crystal & symmetry & system & theory & remark & result \\
\hline
Na2TlPO4 & I-42m & (100) surface, 8.4 Å film & r2SCAN meta-GGA & - & E$_{vac}$ − E$_{VBM}$ 5.90 eV \\
Ti3Ir2CoIn2Al & Amm2 & - & DFT (PBEsol) & - & formation energy from the elements -0.57 eV per atom \\
Ge3Si2 & I41/amd & (001) surface, 20.9 Å film, hydrogen-capped & r2SCAN meta-GGA & - & calculated E$_g$^dir 0.870 eV \\
tetragonal LaVNiP$_2$(100) slab & I$\bar{4}$m2, No. 119 & film 7.6 angstroms in thickness & r2SCAN meta-GGA & - & γ$_{surf}$ 1.20 J/m² \\
tetragonal EuAgSeF(100) slab & P4/nmm, No. 129 & film 10.2 angstroms in thickness & DFT (PBEsol) & - & DOS within ~0.2 eV of E$_F$ 2.274 states/eV per atom; spin polarization near E$_F$ 98.43 %; maximum atom-resolved spin moment 6.701 μ_B \\
tetragonal Pd$_4$Cu & I4/mmm, No. 139 & - & mBEEF & - & DOS within ~0.4 eV of E$_F$ 1.391 states/eV per atom \\
CsNaCd2Sb2 & P-3m1 & - & MACE-MPA-0 (machine-learned potential) & - & K$_0$ 24 GPa \\
CoTeO3 & Pnma & (001) surface, 7.9 Å film & HISS & not the ground state; doubtful: it includes the strain energy of another functional's geometry & γ$_{surf}$ 0.58 J/m² \\
GaB4As5 & Imm2 & - & WC & doubtful & hole effective mass m$_h$* harmonically averaged over directions 0.255 m_e \\
rhombohedral NaRhS$_2$ & R$\bar{3}$m, No. 166 & - & r2SCAN meta-GGA & - & unit-cell parameter a 3.609 angstrom; unit cell dimension c 18.77 angstrom \\
rhombohedral KClF$_2$ & R$\bar{3}$m, No. 166 & - & DFT (PBEsol) & - & lowest optical phonon frequency at Γ (imaginary shown as negative) 89.63 cm-1 \\
AuAsTe & C2/m & (001) surface, 13.1 Å film & HSE06 hybrid DFT & doubtful: it includes the strain energy of another functional's geometry & γ$_{surf}$ 0.04 J/m² \\
Pd2Te2SeS & P21 & neutral S-on-Te antisite (site 1 of 2), 24-atom cell, from the pure elements & rVV10 & doubtful: it relaxed to a cell whose proportions differ from the given one's by over 8% & defect formation enthalpy ΔH$_f$ -0.42 eV \\
Ca2FeN2 & C2/m & (001) surface, 11.2 Å film & r2SCAN meta-GGA & not the ground state & E$_{vac}$ − E$_{VBM}$ 1.52 eV \\
monoclinic Al$_4$PAsBiSb & Pm, No. 6 & - & PET-OMAD-S (machine-learned potential) & - & formation energy from the elements -0.17 eV per atom \\
4Ha-tantalum(IV) selenide & - & Na-for-Ta substitution (site 3 of 3), 1 of 12 replaced & rev-vdW-DF2 & - & DOS within ~0.4 eV of E$_F$ 0.573 states/eV per atom \\
arsenopyrite-type rhodium diphosphide(100) slab & - & film 15.8 angstroms in thickness & optB88-vdW & - & E$_{vac}$ − E$_{VBM}$ 5.43 eV \\
tetragonal Ca$_2$Ni$_3$GaGe$_4$ & P$\bar{4}$m2, No. 115 & neutral Ni vacancy (4-fold site), vs. pure elements, 30 atoms/cell & HSE06 hybrid DFT & doubtful: it includes the strain energy of another functional's geometry & defect formation enthalpy ΔH$_f$ 0.85 eV \\
orthorhombic YBiO$_2$Se & Cmcm, No. 63 & - & HSE06 hybrid DFT & - & formation energy from the elements -2.08 eV per atom \\
stannite Cu$_2$ZnSiTe$_4$ & I$\bar{4}$2m, No. 121 & Se-for-Zn substitution, 1 of 4 replaced & r2SCAN meta-GGA & - & unit-cell parameter a 6.060 angstrom; unit cell dimension c 11.80 angstrom; mean dopant–neighbour distance over the 4 closest atoms 2.967 angstrom; change in cell volume per atom 1.897 % \\
rhombohedral CsAcS$_2$ & R3m, No. 160 & - & DFT (PBEsol) & - & conduction-band effective mass 0.59 m_e \\
InGa3P3Sb & Pmm2 & Ge substituting for Sb, 1 in 4 & DFT (PBEsol) & - & substitution energy -0.04 eV \\
rhombohedral Cd$_4$ZnS$_5$(11$\bar{2}$0) slab & R3m, No. 160 & film 8.1 angstroms in thickness & mBEEF & doubtful: it includes the strain energy of another functional's geometry & γ$_{surf}$ 0.36 J/m² \\
trigonal Ba$_6$Pt$_2$Au & P$\bar{3}$1m, No. 162 & Y-for-Ba substitution, 1 of 18 replaced & r2SCAN meta-GGA & - & DOS within ~0.4 eV of E$_F$ 0.701 states/eV per atom \\
SrPdZnSn$_2$ & - & slab model of the (100) surface, roughly 9 angstroms thick, using the ordered phase's crystallographic axes, outermost palladium atoms replaced by gold & HSE06 hybrid DFT & - & work function 4.04 eV \\
ZrSe$_2$I$_2$ & - & As-for-Se substitution (site 1 of 2) in a sheet, 1 of 12 replaced & HSEsol & - & electron affinity (EA) 4.82 eV \\
cubic FrK$_2$As(110) slab & Fm$\bar{3}$m, No. 225 & film 8.8 angstroms in thickness & HISS & - & calculated band gap 0.31 eV \\
monoclinic AlB$_6$N$_7$ & C2, No. 5 & neutral Al vacancy, vs. pure elements, 56 atoms/cell & HSE06 hybrid DFT & - & defect formation enthalpy ΔH$_f$ 7.09 eV \\
2H-molybdenum(IV) selenide & - & Ca-for-Mo substitution, x_Ca = 12.5% & HSE06+D3(BJ) & - & maximum atom-resolved spin moment 0.450 μ_B \\
Ca3Cu4Ga4 & I-42m & In substituting for Ga, 1 in 12 & SG4 & - & DOS within ~0.4 eV of E$_F$ 0.464 states/eV per atom \\
Cd4AsSe2I & I-42m & (100) surface, 6.2 Å film & HSE06 hybrid DFT & - & γ$_{surf}$ 0.33 J/m² \\
tetragonal AuO & I4$_1$/a, No. 88 & - & r2SCAN meta-GGA & - & unit-cell parameter a 6.819 angstrom; unit cell dimension c 9.826 angstrom \\